Calculated properties

When the gold–mercury neutral-atom pair in isolation (most stable electronic state found, E = 0 for the dissociated atoms) is calculated with scalar-relativistic PBE0 (remark: not checked against measurements), the interaction energy ΔE<sub>int</sub> at 1 Å is 379.1 eV, the interaction energy ΔE<sub>int</sub> at 1.1 Å is 244.9 eV, the interaction energy ΔE<sub>int</sub> at 1.2 Å is 160.0 eV, the interaction energy ΔE<sub>int</sub> at 1.3 Å is 104.9 eV, the interaction energy ΔE<sub>int</sub> at 1.4 Å is 69.23 eV and the interaction energy ΔE<sub>int</sub> at 1.5 Å is 45.36 eV.
When the head-to-tail 90° domain wall on the (011) plane in Pca21 HfO<sub>2</sub> (a twin that exchanges b and c, by the operation (a,c,b)) is calculated with r²SCAN (remark: not checked against measurements), the domain wall energy is 320.2 mJ/m², the barrier for the whole wall to move one step, with oxygen staying in its cation tetrahedron is 14.3 mJ/m² and the polarisation change across the wall, with oxygen remaining in its cation tetrahedron is 73.9 μC cm⁻².
We ran HSE06 on interstitial Fe in monoclinic ZrO2 (P21/c) (with the pure elements as reservoirs) (remark: a lower state may be missing; a hybrid suits this metal reservoir poorly; not checked against measurements) and found that its energy of defect formation with the Fermi level at the gap centre is 0.86 eV, its ground-state defect charge for E<sub>F</sub> − E<sub>V</sub> = E<sub>g</sub>/2 is 2 e, its defect formation energy at the valence band maximum (q = +4) is -6.76 eV, its defect formation energy at the valence band maximum (q = +3) is -6.38 eV, its defect formation energy at the valence band maximum (q = +2) is -4.41 eV and its defect formation energy at the valence band maximum (q = +1) is -0.91 eV.
When the reaction Nb-O + H2O → Nb-OH + H-O of one molecule with one Nb-O bond in Nb<sub>2</sub>O<sub>5</sub> (amorphous) (before gas exposure, at one 1.88 Å bond chosen for a low TS, where the attacked Nb is 5-fold coordinated by O and the leaving O is 2-fold coordinated by Nb with a bond angle of 99°) is calculated with r2SCAN+rVV10 (remark: a learned potential made the glass), the attacked-Nb Bader charge is 2.70 e and the Bader charge on the leaving O atom is -1.07 e.
We ran ωB97X-D3(BJ) on gaseous ZnCpEt (name: (cyclopentadienyl)(ethyl)zinc) and found that its minimum center–ligand bond length r(Zn–C) is 1.956 Å, its longest Zn(center)–C(ligand) distance is 2.289 Å and its C–Zn–Ct angle (Ct = cyclopentadienyl centroid) is 177 °.
We ran a mean-field microkinetic model on optB88-vdW//rev-vdW-DF2 (worse than guessing on published processes) on thermal ALD of IrSi on Si-terminated IrSi(011) (axes b < a < c) from Ir(EtCp)(cod), then SiH4 (doses: 10 Pa for 2 s then 100 Pa for 10 s, with 5 s purges, cod: 1,5-cyclooctadiene) (remark: this model missed its lab check; growth from the precursor alone may be false; the model has no sink for the precursor's carbon, so any that stays limits growth; no growth of IrSi, with solid C favoured; that may be false, as this functional puts deposition too far uphill) and found that its net Ir loading per cycle at T = 300 °C is 0.00 atoms/nm² and its net Si loading per cycle at T = 300 °C is 0.00 atoms/nm².
We ran HSE06 on substitutional C on the Al site in monoclinic ScAl<sub>7</sub>N<sub>8</sub> (No. 8) (ordered alloy, Wyckoff position 2a, coordinated by 4 N at an average distance of 1.91 Å) (remark: this method missed its lab check) and found that its maximum stable charge state, q<sub>max</sub> is 1 e.
We ran PBE0-D3(BJ)//ωB97X-D3(BJ) on the gas-phase dissociation nPrSH → nPr + SH (parent molecule: 1-propanethiol) (remark: not checked against measurements) and found that its bond dissociation energy D_0 is 3.08 eV.
We ran CCSD(T)//ωB97X-D3(BJ) on the gas-phase dissociative ionization e⁻ + ZrCpH3 → ZrCpH2 + H⁺ + 2 e⁻ (remark: not checked against measurements) and found that its 0 K thermochemical limit for the reaction is 16.71 eV.
We ran r²SCAN on C at the Ru(0001)/TiN(111) coincidence interface with N-terminated TiN (ground-state interstitial site, one solute per 1.01 nm² of interface, 16:13 surface-cell match, rotation angle 13.9°, TiN under 0.3% and 0.3% in-plane strain) (remark: not checked against measurements; an idealized interface, with no sites tried inside the TiN) and found that its segregation energy with respect to the interstitial solute in bulk Ru (negative if bound) is -0.33 eV.
When the gas-phase dissociative ionization e⁻ + GaMe2(CH2tBu) → GaMe(CH2tBu) + CH3⁺ + 2 e⁻ is calculated with PBE0-D3(BJ)//ωB97X-D3(BJ) (remark: not checked against measurements), the 0 K thermochemical limit for the reaction is 13.08 eV.
When the gas-phase oxidative addition Rh(acac)(CO) + N2H4 → Rh(acac)(NH2)2(CO) (acac: acetylacetonate) is calculated with transition-state theory with Eckart tunneling on ωB97M-V//ωB97X-D3(BJ) (remark: this method missed its lab check on rates; spin-contaminated; may be far slower at low pressure), the high-pressure-limit log₁₀(reaction efficiency per collision) at 100 °C is -12.5, the high-pressure-limit log₁₀(reaction efficiency per collision) at 200 °C is -11.0, the high-pressure-limit log₁₀(reaction efficiency per collision) at 300 °C is -10.0 and the high-pressure-limit log₁₀(reaction efficiency per collision) at 400 °C is -9.2.
We ran PBE0-D3(BJ)/SMD//B3LYP-D4 with no outer waters on [Ru(H<sub>2</sub>O)<sub>6</sub>]³⁺ + CN⁻ ⇌ [Ru(CN)(H<sub>2</sub>O)<sub>5</sub>]²⁺ + H<sub>2</sub>O in water (ligand, in any protonation state: cyanide) (remark: the same calculation in ωB97M-V/SMD missed its lab check; the method's mean absolute error on like measurements is 8.8 log units) and found that its log K for binding at 25 °C is 30.5.
When the model's 2 Al atoms bonded to six O in the amorphous Al2O3 in a stack of As-terminated In<sub>0.5</sub>Ga<sub>0.5</sub>As(001) capped with Al<sub>2</sub>O<sub>3</sub> is calculated with PBEsol on HSE06 geometries (remark: atoms' shifts narrowly missed their lab check; one small model of the interface; the alloy is an ordered stand-in; the frozen core made Al's shifts 12% off in test molecules), the mean initial-state Al 2p binding energy shift relative to the average in the amorphous Al<sub>2</sub>O<sub>3</sub> interior is -0.08 eV, the lowest initial-state Al 2p BE shift with respect to the average line position inside the a-Al<sub>2</sub>O<sub>3</sub> is -0.11 eV and the upper end of the range of initial-state Al 2p binding-energy shifts from the average line inside the a-Al<sub>2</sub>O<sub>3</sub> is -0.04 eV.
When the reaction MoO2Cl2 → MoOCl2* + O* at a full inhibitor layer of ethanol (bound by EtOH → C2H5O* + ½ H2; 5.9 per nm²) on Mo (110), bare (1.54 nm² supercell) is calculated with rev-vdW-DF2//r2SCAN+rVV10 (remark: not checked against measurements; the inhibitors move aside, over an unknown barrier), the energy change of reaction from isolated reactants to adsorbed products is -3.42 eV.
When the reaction [C6H6N]* + Zr(NMe2)4 → NMe2* + [C6H6N]Zr(NMe2)3* (Zr(NMe2)4 = tetrakis(dimethylamido)zirconium) at a full inhibitor layer of aniline (bound by aniline → C6H6N* + ½ H2; 4.5 per nm²), less one molecule per cell, on clean TiN(100) surface (in-plane cell area 1.78 nm², pressure of the gas 10 Pa) is calculated with transition-state theory on rev-vdW-DF2//r2SCAN+rVV10 (remark: not checked against measurements; an unconfirmed saddle; with estimated vibrations), the E<sub>a</sub>(from adsorbed state, 250 °C) in the Arrhenius rate law is 1.61 eV, the log10 of the rate constant from the adsorbed state in s⁻¹ at 250 °C is -8.1 and the base-10 logarithm of the per-site forward rate in s⁻¹ at 250 °C, assuming no reverse reaction is -17.7.